DFT results

O2 interstitial in melt-quenched amorphous InGaZnO4 (quench rate: 270 K/ps), charge -2, as a peroxide ion, with O bonded to In at 2.11 Å, In at 2.26 Å, and O bonded to Zn at 2.00 Å, Ga at 2.03 Å; r2SCAN (remark: a learned potential made the glass); O-O bond length: 1.482 Å; highest harmonic wavenumber of the defect's atoms, with the host held: 864 cm-1; mean Bader charge of that O: -0.71 e